intermediate minimum on the potential energy surface for the gas-phase ligand exchange TaBr₅ + BCl₃ → TaBr₄Cl + BBrCl₂, singlet, with both the reactant and the product bonds
functional: ωB97X-D3(BJ)
entropy difference ΔS vs. free reactants (298 K, 1 bar): -158.4 J/(mol K)
net Hirshfeld charge on the first reactant moiety: 0.15 e

the reactant complex of the gas-phase abstraction Sc(acac)3 + OH → Sc(CH3C(O)CHC(CH2)O)(acac)2 + H2O, doublet; acac: acetylacetonate
functional: ωB97X-D3(BJ)
entropy difference ΔS vs. free reactants (298 K, 1 bar): -124.6 J/(mol K)
bond length d_C–O of the additional bond between the two reacting species: 2.32 Å
Mayer bond order (MBO) of the additional C–O bond linking the reactants: 0.22
net Hirshfeld charge on the first reactant moiety: 0.16 e
Nα − Nβ on the first reactant fragment: 0.23

intermediate minimum on the potential energy surface for the gas-phase ligand exchange MoO₂Br₂ + TiCl₄ → MoO₂BrCl + TiBrCl₃, singlet, whose only reacting bonds are the old Mo-Br and the new Mo-Cl, off the path
functional: ωB97X-D3(BJ)
entropy difference ΔS vs. free reactants (298 K, 1 bar): -169.8 J/(mol K)
bond length d_Mo–Cl of the additional bond between the two reacting species: 3.23 Å
Mayer bond order (MBO) of the additional Mo–Cl bond linking the reactants: 0.15
bond length d_O–Ti of the additional bond between the two reacting species: 1.76 Å
Mayer bond order (MBO) of the additional O–Ti bond linking the reactants: 1.03
net Hirshfeld charge on the first reactant moiety: 0.01 e

the product complex of the gas-phase ligand exchange Pt(CH3)2(cod) + AlI3 → Pt(CH3)(cod)I + Al(CH3)I2, singlet; cod: 1,5-cyclooctadiene
functional: ωB97X-D3(BJ)
entropy difference ΔS vs. free reactants (298 K, 1 bar): -181.3 J/(mol K)
bond length d_Pt–I of the additional bond between the two reacting species: 2.79 Å
Mayer bond order (MBO) of the additional Pt–I bond linking the reactants: 0.46
net Hirshfeld charge on the first reactant moiety: 0.12 e